Simulation summary

27R-silicon carbide [R3m] (-2% uniaxial strain along [0001]) was studied in PET-OMat-S (machine-learned potential), where its total energy per atom referenced to zero strain equals 7.121 meV per atom and its tension-positive uniaxial stress equals -10.93 GPa.

Within HSE06+D3(BJ), TiZrSe4 [P2/m] (+1.5% biaxial strain in the (100) plane) is found to have a total energy per atom referenced to zero strain of 4.663 meV per atom and a mean in-plane stress (negative in compression) of 2.216 GPa.

Nb2Ba2O7 [C2/m] (+3% uniaxial strain along [010], other dimensions held) was studied in r²SCAN, where its total energy per atom referenced to zero strain equals 3.667 meV per atom and its tension-positive uniaxial stress equals 1.907 GPa.

Within PBEsol+D3(BJ), IO2F (iodyl fluoride) [Cc] (+1% biaxial strain in the (010) plane) (remark: doubtful: this method may have relaxed the cell to another structure than the given one) is found to have a total energy per atom referenced to zero strain of 0.712 meV per atom and a mean in-plane stress (negative in compression) of 0.803 GPa.

TiO [P-62m] (-2.4% biaxial strain in the (10-10) plane, other dimensions held) was studied in PET-MAD-S 1.6 (machine-learned potential), where its total energy per atom referenced to zero strain equals 20.87 meV per atom and its mean in-plane stress (negative in compression) equals -14.29 GPa.

Within SevenNet-0 (machine-learned potential), CaSiTeO6 [P-6c2] (+4.5% uniaxial strain along [0001], other dimensions held) is found to have a total energy per atom referenced to zero strain of 10.08 meV per atom and a tension-positive uniaxial stress of 5.609 GPa.

Within GFN1-xTB (tight binding), GeSi3 [P-4m2] (+4.5% shear strain between [100] and [001]) is found to have a total energy per atom referenced to zero strain of 7.480 meV per atom and a σ_shear of 2.348 GPa.

Within GGA-PBEsol, Cd3Mg2S5 [R3m] (-0.75% biaxial strain in the (0001) plane) is found to have a total energy per atom referenced to zero strain of 0.846 meV per atom and a mean in-plane stress (negative in compression) of -0.761 GPa.

Within MACE-MPA-0 (machine-learned potential), TiPt5P [P4/mmm] (+2.25% shear strain between [110] and [001]) is found to have a total energy per atom referenced to zero strain of 1.218 meV per atom and a σ_shear of 1.125 GPa.

BaPdCuGa [R3m] (-3% biaxial strain in the (0001) plane) was studied in GGA-PBEsol (remark: doubtful), where its total energy per atom referenced to zero strain equals 20.06 meV per atom.

Within PET-OMAD-S (machine-learned potential), Ni3Nb2Mg [P4/mmm] (+1.6% biaxial strain in the (001) plane, other dimensions held) is found to have a total energy per atom referenced to zero strain of 6.317 meV per atom and a mean in-plane stress (negative in compression) of 4.474 GPa.

AlGa3N4 [I-42m] (+2.4% biaxial strain in the (001) plane, other dimensions held) was studied in GFN1-xTB (tight binding), where its total energy per atom referenced to zero strain equals 9.537 meV per atom and its mean in-plane stress (negative in compression) equals 4.724 GPa.

Sn3Pb3S4Se2 [P3m1] (+2% uniaxial strain along [0001], other dimensions held) was studied in GGA-PBEsol, where its total energy per atom referenced to zero strain equals 2.527 meV per atom and its tension-positive uniaxial stress equals 1.559 GPa.

perovskite potassium magnesium fluoride (+3.38% shear strain between [001] and [110]) was studied in GGA-PBEsol, where its total energy per atom referenced to zero strain equals 2.065 meV per atom and its σ_shear equals 1.568 GPa.

Within MACE-MPA-0 (machine-learned potential), Zn2Cd6SSe7 [P3m1] (+4.5% biaxial strain in the (0001) plane) is found to have a total energy per atom referenced to zero strain of 26.32 meV per atom and a mean in-plane stress (negative in compression) of 3.180 GPa.

CNH6F [R3m] (+1.5% biaxial strain in the (0001) plane) was studied in DFT-LDA, where its total energy per atom referenced to zero strain equals 0.460 meV per atom and its mean in-plane stress (negative in compression) equals 0.740 GPa.

CdZnSrF6 [P312] (+2% biaxial strain in the (0001) plane) was studied in GGA-PBEsol, where its total energy per atom referenced to zero strain equals 3.010 meV per atom and its mean in-plane stress (negative in compression) equals 1.590 GPa.

Within r²SCAN, CuLaS2 [P3m1] (+2.25% shear strain between [0001] and [1-100]) is found to have a total energy per atom referenced to zero strain of 0.788 meV per atom and a σ_shear of 0.504 GPa.

In2S3 [R-3c] (+1% biaxial strain in the (10-10) plane, other dimensions held) was studied in PET-MAD-S 1.6+D3(BJ) (machine-learned potential), where its total energy per atom referenced to zero strain equals 2.474 meV per atom and its mean in-plane stress (negative in compression) equals 1.747 GPa.

In5Ga2P5As2 [R3m] (+1.5% biaxial strain in the (0001) plane, other dimensions held) was studied in r2SCAN+D3(BJ)-ATM, where its total energy per atom referenced to zero strain equals 5.687 meV per atom and its mean in-plane stress (negative in compression) equals 2.383 GPa.

Within PBEsol+D3, CaClI [C2/m] (+3% uniaxial strain along [001], other dimensions held) is found to have a total energy per atom referenced to zero strain of 3.182 meV per atom and a tension-positive uniaxial stress of 1.028 GPa.

Within PET-OMAD-S (machine-learned potential), Zr2S [P63/mmc] (-1.5% uniaxial strain along [0001]) is found to have a total energy per atom referenced to zero strain of 2.169 meV per atom and a tension-positive uniaxial stress of -2.312 GPa.

NiInF6 [R-3] (+1.5% uniaxial strain along [0001]) was studied in GGA-PBEsol (remark: doubtful), where its total energy per atom referenced to zero strain equals 0.546 meV per atom and its tension-positive uniaxial stress equals 0.920 GPa.

Within r²SCAN, Y2O2Te (yttrium oxytelluride) [I4/mmm] (+0.8% uniaxial strain along [100]) is found to have a total energy per atom referenced to zero strain of 0.636 meV per atom and a tension-positive uniaxial stress of 1.419 GPa.